First-principles data

Calculations on the (11-1) surface of Y2O2(O2) (C2/m) with the study of adsorption in HSE06 (starting from r2SCAN's structures) yield an OH adsorption energy (HSE06) of 1.54 eV.
Calculations on the (101) facet of Ba3VO5 (I4/mcm) with the study of adsorption in HSE06 (starting from r2SCAN's structures) yield an OH adsorption energy (HSE06) of -1.87 eV.
Calculations on the (101) surface of paramontroseite VO2 (Pnma) with the study of adsorption in HSE06 (starting from r2SCAN's structures) yield an OH adsorption energy (HSE06) of 0.25 eV.
With the study of adsorption in HSE06 (starting from r2SCAN's structures), we obtain for the (10-10) facet of Ti3NbGe2C2 (P3m1) (remark: on one of two sides that nearly tie) an OH adsorption energy (HSE06) of -1.13 eV.
Calculations on the (0001) facet of FeAs2O6 (P-31m) (slab: large) with the study of adsorption in HSE06 (starting from r2SCAN's structures) yield an OH adsorption energy (HSE06) of 0.01 eV.
With the study of adsorption in HSE06 (starting from r2SCAN's structures), we obtain for the (001) facet of Gd5Y3O12 (I212121) an OH adsorption energy (HSE06) of -1.52 eV.
Calculations on the (001) facet of scheelite-type barium tungsten oxide (I41/a) with the study of adsorption in HSE06 (starting from r2SCAN's structures) yield an OH adsorption energy (HSE06) of 2.27 eV.
With the study of adsorption in HSE06 (starting from r2SCAN's structures), we obtain for the (001) surface of Ti3Re2Cd (P4/mmm) an OH adsorption energy (HSE06) of -1.50 eV, an E_ad of Cl using HSE06 of -2.11 eV and a HSE06 adsorption energy difference E_ads(Cl) − E_ads(OH) of -0.614 eV.
Calculations on the (001) facet of Hf3Ni5 (Cmcm) with the study of adsorption in HSE06 (starting from r2SCAN's structures) yield an OH adsorption energy (HSE06) of -1.84 eV, an E_ad of Cl using HSE06 of -2.26 eV and a HSE06 adsorption energy difference E_ads(Cl) − E_ads(OH) of -0.418 eV.
Calculations on the (100) facet of orthorhombic indium(III) tungstate with the study of adsorption in HSE06 (starting from r2SCAN's structures) yield an OH adsorption energy (HSE06) of 2.40 eV.
Calculations on the (0001) facet of Pt3Se4 (R-3m) with the study of adsorption in HSE06 (starting from r2SCAN+rVV10's structures) yield an OH adsorption energy (HSE06) of 1.19 eV, an E_ad of O using HSE06 of 2.42 eV and a HSE06 adsorption energy difference E_ads(O) − E_ads(OH) of 1.23 eV.
Calculations on the (100) facet of La2W2O9 (P-1) with the study of adsorption in HSE06 (starting from r2SCAN's structures) yield an OH adsorption energy (HSE06) of 2.46 eV.
Calculations on the (0001) facet of trigonal hafnium molybdate (P-3m1) with the study of adsorption in HSE06 (starting from r2SCAN's structures) yield an OH adsorption energy (HSE06) of 2.79 eV.
Calculations on the (110) surface of PrMnO4 (I41/amd) (slab: large) with the study of adsorption in HSE06 (starting from r2SCAN's structures) yield an OH adsorption energy (HSE06) of 2.012 eV.
With the study of adsorption in HSE06 (starting from r2SCAN's structures), we obtain for the (100) facet of ScGaO3 (C2/m) (slab: large) an OH adsorption energy (HSE06) of 2.29 eV.
With the study of adsorption in HSE06 (starting from r2SCAN's structures), we obtain for the (0001) facet of barium orthovanadate (R-3m) an OH adsorption energy (HSE06) of 2.24 eV.